First-principles data

When an F atom (bonded to Ta, and to Rh of the surface; one of 2 alike) of intact adsorbed TaF5 on clean Rh(111) surface (coverage 1.01 per nm²) is calculated with r2SCAN+rVV10, the internuclear distance of the fluorine-tantalum bond is 1.99 Å, the F–Rh(surf) bond length is 2.20 Å and the vertical distance above the highest heavy atom of the adsorbate-free surface is 2.2 Å. We ran r2SCAN+rVV10 on an F atom (bonded to Ta, and to Al of the surface; one of 2 alike) of intact adsorbed TaF5 on bare NiAl(110) (coverage 1.08 per nm²) and found that its internuclear distance of the fluorine-tantalum bond is 2.15 Å, its F–Al(surf) bond length is 1.80 Å and its vertical distance above the highest heavy atom of the adsorbate-free surface is 2.0 Å. When an F atom (bonded to Ta, and to Ru of the surface; one of 2 alike) of intact adsorbed TaF5 on bare RuAl(110) (coverage 1.00 per nm²) is calculated with r2SCAN+rVV10, the internuclear distance of the fluorine-tantalum bond is 1.95 Å, the F–Ru(surf) bond length is 2.26 Å and the vertical distance above the highest heavy atom of the adsorbate-free surface is 2.3 Å.